Computed values

WBrCl2 [C2/c, monoclinic] | r2SCAN+U+rVV10 | calculated band gap: 2.19 eV
Cs2SiTe3 [C2/m, monoclinic] | HSE | calculated band gap: 1.84 eV
CdBaGe [P63/mmc, hexagonal] | GGA-PBE | calculated band gap: 0.00 eV
BeCuAs [F-43m, cubic] | HSE | calculated band gap: 1.09 eV
defect chalcopyrite Ga2ZnS4 | DD-r2SCANH with spin-orbit coupling | calculated band gap: 4.10 eV
Sc2GeF8 [C2/m, monoclinic] | r2SCAN+rVV10 | calculated band gap: 4.34 eV
Sn2Ca3NaK [R3m, rhombohedral] | HSE | calculated band gap: 0.77 eV
Be3ZnSe4 [I-42m, tetragonal] | r2SCANh | calculated band gap: 3.67 eV
Ni6Co2MgCa3 [Pm, monoclinic] | GGA-PBE | calculated band gap: 0.00 eV
ScYLi6O6 [R3, rhombohedral] | an optimally tuned hybrid with spin-orbit coupling | calculated band gap: 7.84 eV
ZnK4P2 [R-3m, rhombohedral], start: HSE06 | GW (G0W0 from HSE06) | calculated band gap: 2.32 eV
CdYTlTe3 [R3m, rhombohedral] | HSE | calculated band gap: 1.42 eV
Cr9NiK2S16 [P-1, triclinic] | r²SCAN | calculated band gap: 0.39 eV
Ag2InAlSe4 [Pc] | HSE | calculated band gap: 1.68 eV
PbAg2SiS4 [I-42m, tetragonal] | HSE | calculated band gap: 1.47 eV; vs measured: PbAg2SiS4 (orthorhombic): band gap = 1.87 eV
cubic SnCa2 [Fm-3m, cubic] | r²SCAN | calculated band gap: 0.89 eV; vs measured: SnCa2 (Pnma): band gap = 0.9 eV (298 K)